- chalcopyrite lithium gallium telluride(110) surface (I-42d, no. 122): r2SCAN+rVV10 surface energy γ 0.44 J/m2
- Cs2Mn4Se5 (I4/m): r2SCAN+rVV10 formation energy per atom -1.16 eV per atom
- Ba<sub>3</sub>Si<sub>4</sub>Te(120) surface (Pnma, no. 62): r2SCAN surface energy γ 0.47 J/m2
- Na<sub>5</sub>NdO<sub>4</sub> (Immm, no. 71): r2SCAN bulk modulus B 59 GPa